Calculated properties

Se_N-doped cubic BN (F-43m) at 1.56% N-site occupancy (1.3×10^21 cm^-3), non-SOC calculation, ordered array of neutral impurities, host at its undoped r2SCAN lattice constants by LAK on r2SCAN geometries (remark: not checked against measurements) → Fermi level position above the conduction band edge of the undoped host in the rigid-band approximation (RBA) at the same electron count 0.467 eV, density of states at the Fermi energy for a rigid-band model of the pristine host with equal electron density 4.5e+21 per eV per cm³
bare wurtzite ZnO(10-10), ordered monolayer of the amine C6H7N (R-NH2 → RNH2*, R = phenyl), 3.98 × 10¹⁴ molecules/cm², 2 per cell by rev-vdW-DF2 → average number of bonds anchoring the adsorbate to the surface 1 per molecule, average N–Zn bond length (molecule–surface) 2.11 angstrom
low quartz (SiO2), Hf–O defect pair (Hf_Si–O_i), most stable geometry for each charge state by hybrid DFT (HSE06) (remark: not checked against measurements) → lowest principal value of the force dipole tensor at defect charge q = 0 (positive when it dilates the crystal) 1.6 eV, second-largest principal component of the elastic dipole tensor for charge state 0 (positive if the defect expands the lattice) 7.2 eV, largest principal value of the elastic dipole tensor in charge state 0 (positive for lattice expansion) 9.7 eV
a-In-Zn-O (cation ratio In:Zn = 1:2), mean spectrum of 56 random O atoms, undefected, smeared by 1 eV, with the energy correction that puts the ZnO peak at its measured position by r2SCAN with a full core hole (remark: not checked against measurements; a learned potential made the glass) → O K-edge XAS peak cross-section (1st of 2 peaks) 0.92 Mb, O K-edge absorption cross section at the 2nd of 2 peaks 0.75 Mb
the gas-phase dissociation MnCp(CO)(NCMe)⁻ (rearranged) → Mn(CO)(NCMe) + Cp⁻, NCMe: acetonitrile by ωB97M-V//ωB97X-D3(BJ) (remark: not checked against measurements; a ground state's spin is unsure; the ion may have a lower form; spin-contaminated) → dissociation energy at 0 K 2.20 eV
beta-Si3N4, C–Ge defect pair (C_Si–Ge_Si), q = -1, S = 1/2, approximately C1 symmetry by hybrid DFT (HSE06) → integrated spin density summed over all C sites 0.62 electrons, integrated spin density summed over all Ge sites 0.04 electrons, integrated spin density summed over all N sites 0.21 electrons, integrated spin density summed over all Si sites 0.13 electrons
(11-20) face of AlN, otherwise bare, reaction C2H5* + H* → C2H6(g) (recombinative desorption) at two bonded surface atoms (Al-C2H5 and N-H), periodic cell with a 1.07 nm² cross section by rev-vdW-DF2//r2SCAN+rVV10 (remark: r2SCAN+rVV10 missed its lab check on barriers) → activation energy 1.51 eV
m-HfO2, W–H defect pair (W_Hf–H_i), total magnetization (μB): 0 for q = +3, 1 for q = +2 by DD-r2SCAN (remark: the pair isn't bound at some charges; from an extrapolated curve; such barriers missed their lab check, and real ones can be far lower) → classical electron capture barrier at charge +3 from the configuration coordinate diagram 1.84 eV